Computed values

Compound & Space group & System & Theory & Remark & Result \\
\hline
Ti3In & Pmmn & - & MS-PBEl & - & N(E) within ~0.2 eV of EF 0.808 states/eV per atom \\
BaAgAl3 & I4mm & neutral silver on the aluminum site (5-fold site), 25-site supercell & r2SCAN+SOC & - & N(E) within ~0.4 eV of EF 0.399 states/eV per atom \\
NbWCo4 & F-43m & - & HISS & - & N(E) within ~0.4 eV of EF 0.444 states/eV per atom; spin polarisation in the vicinity of the Fermi level 25.26 %; largest atomic spin magnetic moment 1.994 μ_B \\
ordered CuAlTe0.5Se0.5S & P1 & - & DFT (LDA) & doubtful: it includes the strain energy of another functional's geometry & ΔE_mix vs. P-4 CuAlSeS and P-4 CuAlTeS 3.757 meV atom⁻¹ \\